Calculated properties

Compound & Space group & Case & Method & Remark & Result \\
\hline
surface reaction CHC(C)O_ads → CC(C)O_ads + H_ads on single-crystal Ru(10$\bar{1}$5) & - & - & rev-vdW-DF2 & - & C-H bond length in the transition state (breaking bond) 1.66 Å; magnitude of the TS imaginary frequency with the slab atoms held fixed 798 1/cm; q$_{Bader}$(ads) at the TS -1.36 e; ZPE(TS) − ZPE(reactant state) -0.16 eV \\
AlN(0001), with NH2 on three in four of the top Al atoms and NH3 on the rest & - & dimethylbis(methylcyclopentadienyl)hafnium adsorbed, 1.00 nm² cell, gas at 10 Pa & transition-state theory on HSE06-D3(BJ)//r2SCAN+rVV10 & not checked against measurements; the polar slab has an unscreened field & log10 θ$_{mol}$,eq (fractional, non-reactive) at 250 °C -6.6 \\
a-InGaO (In:Ga = 1:1) & - & O atom (bonded to 2 In and 2 Ga; to 1 In and 2 Ga without the defect; 3.11 Å from the defect) at an O vacancy (charge +2; the missing O was bonded to 1 In and 3 Ga; nearest metals In at 2.0 Å, Ga at 2.3 Å, Ga at 2.5 Å, Ga at 2.6 Å and Ga at 2.9 Å) & HSE06 on r2SCAN geometries & such values missed their lab check; a learned potential made the glass & nuclear quadrupole coupling constant C_Q of ¹⁷O -1.33 MHz \\
InGaZnO4 (R3m) with Hf on 11.1% of the Zn sites (1.4×10²¹ cm⁻³) & - & crystal with Ga and Zn in separate layers, periodic array of neutral dopants, at the undoped r2SCAN lattice, site symmetry m & r2SCAN & not checked against measurements; the cell's shape limits the site symmetry & average Hf nearest-neighbor distance 2.033 Å; shortest distance from Hf to an atom in its first coordination shell 1.967 Å; longest bond length around Hf 2.291 Å; deviation of the hafnium position from the ideal site 0.05 Å; avg. NN bond length of the replaced host atom (undoped) 1.987 Å \\
H-covered Ge(110) surface, apart from the reacting sites & - & reaction SiH3* + H* → SiH2* + H2(g) (elimination from an adsorbed fragment; the group's H leaves with the other site's H) at two bonded surface atoms (Ge-SiH3 and Ge-H), A = 1.36 nm² per surface cell & HSE06-D3(BJ)//r2SCAN+rVV10 & not checked against measurements & energy barrier 2.23 eV \\
wurtzite Al$_{0.75}$Sc$_{0.25}$N doped with 16.7% Ga on the cation sites & - & (0001) film, +1% biaxial strain, one Al$_{28}$Sc$_{12}$Ga$_{8}$N$_{48}$ SQS, single-domain & LDA & not checked against measurements & stiffness coefficient C11 311 GPa; stiffness coefficient C12 145 GPa; stiffness coefficient C13 130 GPa; stiffness coefficient C33 222 GPa; stiffness coefficient C44 102 GPa \\
orthorhombic nickel silicide (Ni$_{2}$Si) & Pnma, No. 62 & interstitial F (F$_{\mathrm{i}}$) diffusion, ∥ [010], fastest axis & PBEsol + harmonic transition-state theory on rescaled r2SCAN geometries and vibrations & not checked against measurements; most of the impurity would be trapped at vacancies, so a measured diffusivity would be lower & base-10 logarithm of the diffusivity D (m²/s) at 100 °C -11.6; base-10 logarithm of the diffusivity D (m²/s) at 400 °C -9.5; base-10 logarithm of the diffusivity D (m²/s) at 800 °C -8.6; apparent activation energy of the diffusion coefficient at 400 °C 0.34 eV; log₁₀ of the diffusivity prefactor in m²/s at 400 °C -7.0 \\
HfO2 & P21/c & cleavage on the (001) plane, baddeleyite structure, axes a < b < c, β = 100°, cut between atomic planes 0.21 Å apart, with O outermost on both sides, reconstructed in a cell of 5.11 × 10.36 Å & PBEsol on rescaled r2SCAN geometries & not checked against measurements & relaxed work of separation W$_{sep}$ for the lowest-energy structure found with r2SCAN (both surfaces combined) 3.20 J/m² \\
interstitial F at the (011) twin boundary in C54 TiSi2 & - & most stable interstitial site, one solute atom per 1.13 nm², with a the shortest axis and c the longest & r2SCAN & not checked against measurements & segregation energy referenced to an interstitial site in bulk TiSi$_{2}$ (negative values favor segregation) -1.11 eV \\
TiN(100) (clean surface) & - & reaction MoO2Br2 → MoO2Br* + Br* at a full inhibitor layer of butanethiol (bound by BuSH → C4H9S* + ½ H2; 5.6 per nm²), less one molecule per cell,, 1.78 nm² slab cell, gas phase at 10 Pa & transition-state theory on optB88-vdW//r2SCAN+rVV10 & not checked against measurements; from a constrained structure, not a true saddle; its electronic state is in doubt; the inhibitors move aside, over an unknown barrier; the reference layer relaxed to a lower form; the top may be a constrained point on the way into the layer; with estimated vibrations & decadic logarithm of the rate coefficient in s⁻¹ for reaction out of the adsorbed state at 400 °C 8.1 \\
La substituting for Zr in a TiN(001)/monoclinic ZrO$_{2}$(010)/TiN(001) stack carrying 5.5 extra O atoms per nm² & - & interface 1, m-ZrO$_{2}$ side, 5.9 Å from the electrode's surface plane, site bonded to 7 O, 9.2×10¹³ /cm² & HSE06 & one site in one model; a hybrid's energy for a metal is a doubtful reference; not checked against measurements & defect formation energy at the Fermi energy of the electrode relative to double-hcp lanthanum and hcp zirconium 1.17 eV \\
water-induced splitting of the Si–N linkage of Si(NH$_{2}$)$_{3}$-NHSiF$_{3}$ (a molecular model of silicon nitride) in aqueous media & - & pure water, 3 explicit water molecules added, via the associative pathway & ωB97M-V/SMD//B3LYP-D4 & this method missed its lab check; the change with temperature is unreliable; probably overstates the barrier, as another protonated group would leave first; ωB97M-V's Si-N barriers are far below those from measured etch rates & Δ‡G at 80 °C (greatest increase from the reactants or any preceding local minimum, counting those off the path) 92.4 kJ mol⁻¹; log10 k (Eyring, per bond, k in s⁻¹, 80 °C, pure water) -0.8; Δ‡G at 160 °C (greatest increase from the reactants or any preceding local minimum, counting those off the path) 105.4 kJ mol⁻¹; log10 k (Eyring, per bond, k in s⁻¹, 160 °C, pure water) 0.2 \\
a-InGaZnO$_{4}$ & - & O atom (bonded to 1 In, 1 Ga and 1 Zn; 3.14 Å from the defect) at an O vacancy (charge 0; the missing O was bonded to 1 In, 1 Ga and 1 Zn; nearest metals Zn at 1.6 Å, Ga at 1.9 Å, In at 1.9 Å, Ga at 2.6 Å and Ga at 3.0 Å) & LAK on r2SCAN geometries & such values missed their lab check; a learned potential made the glass & nuclear quadrupole coupling constant C_Q of ¹⁷O 5.16 MHz \\
GaN(10-10), with one NH2 on each top Ga and one H on each top N & - & reaction N-H* + N-GaMe2* → (N)2GaMe* + CH4 (later ligand exchange; following N-H* + GaMe3 → N-GaMe2* + CH4; the grafted Ga is bonded to one N and one NH2 of the surface), 0.99 nm² cell & ωB97M-V//r2SCAN+rVV10 & not checked against measurements; other bonds change too & reaction energy to the separated products 0.76 eV; ΔE$_{r}$ to the adsorbed product state, prior to desorption 0.60 eV; energy required to desorb the gaseous product 0.16 eV \\
sixfold-coordinated site on the α-AlF$_{3}$ (01$\bar{1}$2) surface & - & ligand transfer F* + BCl3 → Cl* + BFCl2, which hands Cl to a top Al atom (originally bonded to 6 F; already with 2 Cl in place of as many F), surface area of 1.92 nm² per cell & r2SCAN+rVV10 & not checked against measurements; a state may be metastable & energy change of reaction at infinite separation of reactants and products, using the lowest-energy form of the surface found 0.73 eV \\
Si(100)-(2×1):H with one H per dimer atom & - & reaction Si-H* + SiH3Cl → Si-SiH3* + HCl, A = 1.18 nm² per cell & r2SCAN+rVV10 & - & d$_{TS}$(H–Cl) of the bond formed in the reaction 2.03 Å; Si-Si separation at the saddle point (bond formed in the reaction) 2.65 Å; d$_{TS}$(Si–H) of the bond cleaved in the reaction 1.69 Å; d$_{TS}$(Si–Cl) of the bond cleaved in the reaction 3.05 Å; lower bound for the imaginary normal-mode frequency of the first-order saddle point 308 1/cm \\
2H-WS2 & P63/mmc & interstitial C & DD-RSH-CAM & a lower state may be missing; this method missed its lab check & (0/-1) level relative to the valence band maximum 0.72 eV; (0/-1) level's depth below the conduction band minimum 0.90 eV; (-1/-2) level relative to the valence band maximum 1.22 eV; (-1/-2) level's depth below the conduction band minimum 0.40 eV \\
vacuum-separated ZrO$_{2}$ (011) slab containing 8 cation planes and constructed from the non-centrosymmetric orthorhombic structure (space group Pca2_1) & - & polarized along c, with F⁻ and H⁺ adsorbed on the positive and negative surfaces respectively, each at a coverage of 1 per 38 Å² & r2SCAN+rVV10 & not checked against measurements & avg. bond length (cation layer no. 1 from the +P surface) 2.084 Å; avg. bond length (cation layer no. 2 from the +P surface) 2.142 Å; avg. bond length (cation layer no. 3 from the +P surface) 2.151 Å; avg. bond length (cation layer no. 4 from the +P surface) 2.148 Å; avg. bond length (cation layer no. 5 from the +P surface) 2.147 Å; avg. bond length (cation layer no. 6 from the +P surface) 2.145 Å \\
AlH2(iPr-amd) adsorbed on Al-terminated θ-CuAl2(001) & - & iPr-amd: N,N'-diisopropylacetamidinate & rev-vdW-DF2 & - & change in zero-point energy upon adsorption 0.01 eV; adsorbate net charge from Bader charge analysis -1.86 e; adsorption-induced work function shift Δφ for a surface area of 1.83 nm² per adsorbate -0.65 eV; largest harmonic frequency of the adsorbed species 3026 1/cm \\
β-Si3N4 & P63/m & P on Si's site next to a vacancy of N, charge -3, spin 1/2, on the N site with 3 Si at a mean 1.74 Å, about Cs symmetry, nucleus: Si with 4 N at 1.72 to 1.74 Å, 4.52 Å from the atom with the most spin, mean of 2 alike & HSE06 & its atoms moved far from the named sites; the isotropic part lacks core polarization & ²⁹Si A-tensor principal component of least magnitude -14.3 MHz; ²⁹Si A-tensor principal component of second-largest magnitude -14.3 MHz; largest-magnitude principal value of the ²⁹Si hyperfine tensor -17.6 MHz \\
gas-phase reaction HfF4(PH3) → HfF4 + PH3 & - & - & a collision-limit estimate on ωB97M-V//PBE0-D3(BJ) & not checked against measurements & upper-bound log10 k(p→∞) at 200 °C, with k in s⁻¹ 12.1; upper-bound log10 k(p→∞) at 300 °C, with k in s⁻¹ 12.9 \\
non-crystalline In–Ga–Zn oxide with [In]:[Ga]:[Zn] = 5:1:3 & - & In atom (neighbours O at 2.07, 2.07, 2.09 and 2.17 Å; nearest metal Zn at 3.00 Å; 1.93 Å from the defect) at an O vacancy (charge +1; the missing O was bonded to 4 In; nearest metals In at 1.9 Å, In at 2.1 Å, In at 2.1 Å, In at 2.5 Å and Zn at 3.2 Å) & r2SCAN & not checked against measurements; a learned potential made the glass; the structure isn't a minimum in HSE06; it may ionize in a larger cell; this method's Ga and In couplings were 30 to 70% too small in two measured radicals; the isotropic part lacks core polarization; this form is never the stable one in HSE06 & isotropic hyperfine constant A$_{iso}$ of ¹¹⁵In 796 MHz; ¹¹⁵In hyperfine interaction along the principal axis of weakest coupling 766 MHz; principal hyperfine parameter A$_{ii}$ of ¹¹⁵In (second largest in magnitude) 768 MHz; ¹¹⁵In hyperfine coupling tensor principal component (largest in magnitude) 855 MHz \\
MoCl$_{5}$ on Si$_{0.5}$Ge$_{0.5}$(100)-(2×1):Cl, one Cl on every dimer atom & - & 0.82 intact molecules per nm² & r2SCAN+rVV10 & one random arrangement of the alloy & distortion energy of the surface on adsorption 0.03 eV; adsorbate distortion energy 0.07 eV; adsorbate-surface interaction energy E$_{int}$ at the adsorbed geometry -0.51 eV; nonlocal correlation contribution to the adsorption energy (dispersion) -0.34 eV; change in zero-point energy upon adsorption 0.02 eV; highest adsorbate harmonic frequency 463 1/cm \\
orthorhombic Si$_{2}$ON$_{2}$ & Cmc2$_{1}$, No. 36 & W at an interstitial site & r2SCAN with HSE06 band edges & a lower state may be missing & most positive stable charge 3 e; lower end of the stable charge-state range -3 e \\
gas-phase electron-impact dissociative ionization C$_{2}$H$_{5}$Cl + e⁻ → H⁺ + CH$_{3}$CHCl + 2e⁻ & - & parent molecule: chloroethane & PBE0-D3(BJ)//ωB97X-D3(BJ) & - & 0 K thermochemical limit for the reaction 17.56 eV \\
non-crystalline In–Ga–Zn oxide with [In]:[Ga]:[Zn] = 1:3:2 & - & O atom (neighbours Ga at 1.88 Å (which has 4 O), Ga at 1.91 Å (4 O), Ga at 1.96 Å (5 O)), quenched, defect-free, sample ID 4, 1 eV broadening applied, energy calibrant: measured ZnO peak & r2SCAN with a full core hole & such values missed their lab check; a learned potential made the glass & O K-edge absorption onset at a cross section of 0.25 Mb 532.81 eV; O K-edge XAS centroid (528–548 eV) 538.85 eV; X-ray absorption peak energy E$_{p}$ (O K edge, 1st of 3 peaks) 534.3 eV; O K-edge absorption peak energy (2nd of 3 peaks) 538.4 eV; energy of the 3rd of 3 peaks in the O K-edge XAS spectrum 544.6 eV \\
gas-phase dissociation ZrCp(NMe2)2 → ZrCp(NMe2) + NMe2 & - & - & PBE0-D3(BJ)//ωB97X-D3(BJ) & not checked against measurements & D_0 3.68 eV \\
ligand exchange between InCl$_{3}$ and SiH$_{3}$N(CH$_{3}$)$_{2}$ to give In(N(CH$_{3}$)$_{2}$)Cl$_{2}$ and SiH$_{3}$Cl in the gas phase & - & - & PBE0-D3(BJ)//ωB97X-D3(BJ) & not checked against measurements & Δ$_{r}$H(298 K) 46.1 kJ mol⁻¹ \\
tetragonal platinum thallium arsenide (Pt$_{5}$TlAs) & P4/mmm, No. 123 & crystal structure from r2SCAN & r2SCAN + Boltzmann transport with a constant mean free path & this method missed its lab check; a component's sign depends on the scattering that is assumed; the bands' parts of the mean Hall coefficient nearly cancel, so unequal scattering could change even its sign & ordinary R$_{H}$ at 295 K (H ∥ a, low-field limit, negative if electron-like) -4.48 ×10⁻¹⁰ m³/C; ordinary Hall resistivity per unit field ρ$_{H}$/B at 295 K for weak B along c (negative for electron-like conduction) 26.1 ×10⁻¹⁰ m³/C; 295 K ordinary Hall coeff. (low field, avg. over directions, − for electrons, + for holes) 5.71 ×10⁻¹⁰ m³/C \\
conversion of [Ge(OH)$_{6}$]²⁻ and C$_{2}$H$_{4}$O$_{2}$ to [Ge(C$_{2}$H$_{3}$O$_{2}$)(OH)$_{5}$]²⁻ and H$_{2}$O in the aqueous phase & - & ligand, in any protonation state: acetate & PBE0-D3(BJ)/SMD//B3LYP-D4 with no outer waters & not checked against measurements, and ωB97M-V/SMD's mean absolute error on binding constants is 8.1 log units & log K at 25 °C 7.0 \\
gas-phase reaction WF5(OiPr) → WF5 + OiPr & - & - & a collision-limit estimate on r2SCAN-D4//PBE0-D3(BJ) & not checked against measurements & upper-bound log10 k(p→∞) at 200 °C, with k in s⁻¹ -24.6; upper-bound log10 k(p→∞) at 300 °C, with k in s⁻¹ -16.8; upper-bound log10 k(p→∞) at 400 °C, with k in s⁻¹ -11.3 \\
AlCl3* → AlCl2* + Cl* on Mo(321) & - & - & RPBE//rev-vdW-DF2 & this method puts whole depositions too far uphill & reaction energy with each species adsorbed separately -0.81 eV \\